Q: What does r2SCAN give for GdFeO3-type SRO?
A: The ρ is 6.28 g/cm³, the energy above the convex hull of competing phases is 28 meV/atom and the cohesive energy is 5.35 eV/atom.
In the lab, it shows a density of 6.484 g/cm³ (orthorhombic).

Task: estimate the r2SCAN result for B₄AsP₃ (I4̄2m, No. 121).
Answer: ρ 3.61 g/cm³, energy above the convex hull of competing phases 13 meV/atom and cohesive energy 5.11 eV/atom

Q: What does r2SCAN give for Pt₂In₃ (P3̄m1, No. 164)?
A: The ρ is 12.13 g/cm³, the energy above the convex hull of competing phases is 14 meV/atom, the cohesive energy is 4.31 eV/atom and the electronic density of states at the Fermi level N(EF) is 0.20 per eV per atom.

Task: estimate the r2SCAN result for Ni₃₄Zn₁₂N₁₁ (Cmmm, No. 65).
Answer: ρ 8.24 g/cm³, energy above the convex hull of competing phases 3 meV/atom, cohesive energy 4.18 eV/atom and electronic density of states at the Fermi level N(EF) 0.52 per eV per atom

Q: What does r2SCAN+rVV10 give for Nb₅Pb₂Te₂ (I4/mmm, No. 139)?
A: The ρ is 8.93 g/cm³, the energy above the convex hull of competing phases is 37 meV/atom, the cohesive energy is 5.21 eV/atom and the electronic density of states at the Fermi level N(EF) is 0.81 per eV per atom.

Task: estimate the r2SCAN+rVV10 result for Mg₄CdZnTe₂Se₄ (P2₁, No. 4).
Answer: ρ 4.21 g/cm³, energy above the convex hull of competing phases 45 meV/atom and cohesive energy 3.29 eV/atom

Task: estimate the r2SCAN result for Ba₂LaW₂N₆ (I4/mmm, No. 139).
Answer: ρ 8.27 g/cm³, energy above the convex hull of competing phases -14 meV/atom, cohesive energy 5.94 eV/atom and electronic density of states at the Fermi level N(EF) 0.11 per eV per atom

Q: What does r2SCAN+rVV10 give for K₂Zn₇Sn₂As₈ (P4̄m2, No. 115)?
A: The ρ is 5.19 g/cm³ and the cohesive energy is 2.69 eV/atom.

Q: What does r2SCAN+rVV10 give for VMnP (P4/nmm, No. 129)?
A: The ρ is 6.26 g/cm³, the energy above the convex hull of competing phases is 42 meV/atom, the cohesive energy is 4.72 eV/atom and the electronic density of states at the Fermi level N(EF) is 0.51 per eV per atom.

Q: What does r2SCAN+U+rVV10 give for Cu₅O₅N (P1̄, No. 2)?
A: The ρ is 5.78 g/cm³ and the energy above the convex hull of competing phases is 52 meV/atom.

Task: estimate the r2SCAN+rVV10 result for CrW₂Mo₂O₁₅ (P1̄, No. 2).
Answer: ρ 5.42 g/cm³ and cohesive energy 5.85 eV/atom

Task: estimate the r2SCAN+rVV10 result for CuInZr₂S₆ (P1̄, No. 2).
Answer: ρ 4.26 g/cm³ and cohesive energy 5.01 eV/atom

Q: What does r2SCAN give for Ti4C3F (P63/mmc)?
A: The ρ is 4.72 g/cm³, the cohesive energy is 6.58 eV/atom and the electronic density of states at the Fermi level N(EF) is 0.621 per eV per atom.

Q: What does r2SCAN give for Ti₈O₁₅ (C2/m, No. 12)?
A: The ρ is 3.70 g/cm³, the energy above the convex hull of competing phases is 36 meV/atom and the cohesive energy is 6.74 eV/atom.

Q: What does r2SCAN give for Ni₂₁Pd₇B (R3̄, No. 148)?
A: The ρ is 9.84 g/cm³, the energy above the convex hull of competing phases is 74 meV/atom, the cohesive energy is 4.55 eV/atom and the electronic density of states at the Fermi level N(EF) is 1.18 per eV per atom.

Task: estimate the r2SCAN result for SrNbO3 (Cmcm).
Answer: ρ 5.68 g/cm³, energy above the convex hull of competing phases 49 meV/atom, cohesive energy 6.40 eV/atom and electronic density of states at the Fermi level N(EF) 0.25 per eV per atom

Q: What does r2SCAN give for Ca2GdTaO6 (P21/c)?
A: The ρ is 6.43 g/cm³, the energy above the convex hull of competing phases is 15 meV/atom and the cohesive energy is 6.73 eV/atom.

Task: estimate the PBEsol result for TaO (tantalum monoxide) (Pm3̄m, No. 221).
Answer: ρ 13.33 g/cm³, energy above the convex hull of competing phases -11 meV/atom and electronic density of states at the Fermi level N(EF) 0.31 per eV per atom

Q: What does r2SCAN give for Ca₂AuC₈ (C2/m, No. 12)?
A: The ρ is 3.97 g/cm³, the energy above the convex hull of competing phases is 62 meV/atom, the cohesive energy is 6.38 eV/atom and the electronic density of states at the Fermi level N(EF) is 0.30 per eV per atom.

Q: What does r2SCAN+rVV10 give for RhSbS (P2₁3, No. 198)?
A: The ρ is 7.71 g/cm³, the energy above the convex hull of competing phases is -135 meV/atom and the cohesive energy is 4.59 eV/atom.
In experiments on it, the density is 7.79 g/cm³ (pyrite type, 298 K, ordered, X-ray density).

Q: What does r2SCAN give for Ru₃Ge₄As₃ (R3̄m, No. 166)?
A: The ρ is 8.36 g/cm³, the cohesive energy is 4.50 eV/atom and the electronic density of states at the Fermi level N(EF) is 0.094 per eV per atom.

Task: estimate the r2SCAN result for Bi2Pt2O7 (Fd-3m).
Answer: ρ 10.79 g/cm³, energy above the convex hull of competing phases 11 meV/atom and cohesive energy 4.23 eV/atom

Q: What does PBEsol give for Zr₃Ta₂BeGa₃ (P6₃/mcm, No. 193)?
A: The ρ is 9.28 g/cm³, the energy above the convex hull of competing phases is 78 meV/atom and the electronic density of states at the Fermi level N(EF) is 0.73 per eV per atom.

Q: What does r2SCAN+rVV10 give for BaHgS₂ (Pa3̄, No. 205)?
A: The ρ is 5.66 g/cm³, the energy above the convex hull of competing phases is 45 meV/atom and the cohesive energy is 3.64 eV/atom.
In the lab, BaHgS2 (Pmc21) shows a density of 5.92 g/cm³ (measured density).